Simulation summary

At the PBE0-D3(BJ) level, the gas-phase reaction MnBr(CO)5 → MnBr(CO)4 + CO shows a Mn-C distance to the leaving ligand in the reactant of 1.856 Å, a total Wiberg-Mayer bond order to the leaving ligand of 0.71, a relaxed force constant of the bond that breaks of 227 N/m, a Bader charge on the leaving ligand in the reactant of -0.09 e and an electronic dissociation energy to unrelaxed fragments of 165 kJ/mol.

At the PBE0-D3(BJ) level, the gas-phase reaction MnI(CO)5 → MnI(CO)4 + CO shows a Mn-C distance to the leaving ligand in the reactant of 1.853 Å, a total Wiberg-Mayer bond order to the leaving ligand of 0.71, a relaxed force constant of the bond that breaks of 234 N/m, a Bader charge on the leaving ligand in the reactant of -0.11 e and an electronic dissociation energy to unrelaxed fragments of 170 kJ/mol.